DFT results

[DFT-LDA] CdCu2O4 [#227]: formation energy per atom = -0.8 eV per atom
[GGA-PBEsol] InGaSb2 [F-43m]: formation energy per atom = -0.1 eV per atom
[AM05] SnSi5 [P-6m2] (remark: doubtful: it includes the strain energy of another functional's geometry): formation energy per atom = 0.1 eV per atom
[PET-OMAD-S (machine-learned potential)] Ge3C [#11]: formation energy per atom = 0.8 eV per atom
[GGA-PBEsol] HfPbCa2O6 [#87]: formation energy per atom = -2.6 eV per atom
[optB88-vdW] Al8Co3Ru5 [#47] (remark: doubtful: it includes the strain energy of another functional's geometry): formation energy per atom = -0.6 eV per atom
[PBE+U] CoCr3Na4O8 [#10]: formation energy per atom = -2.1 eV per atom
[GGA-PBE] Fe2Pt3Pd3 [P4mm] (remark: doubtful: it includes the strain energy of another functional's geometry): formation energy per atom = -0.2 eV per atom
[GGA-PBE] rutile-type zirconia [#136]: formation energy per atom = -3.3 eV per atom [experimental value: ZrO2 (phase not stated): formation enthalpy = -1100 kJ/mol (298 K)]
[r2SCAN meta-GGA] ZrSnS2Se2, sheet: formation energy per atom = -1.0 eV per atom
[r2SCAN meta-GGA] SnY2SiO7 [#8]: formation energy per atom = -3.1 eV per atom
[GGA-PBEsol] HfNbN2 [C2/m], C2/m order: formation energy per atom = -1.6 eV per atom